DFT results

Na2ScSbSe2S2 (space group P2/m); PET-OMat-S+D3(BJ) (machine-learned potential); formation energy -1.23 eV atom⁻¹
CsRb2CdF5 (space group Immm); SCAN (remark: doubtful: it includes the strain energy of another functional's geometry); formation energy -2.80 eV atom⁻¹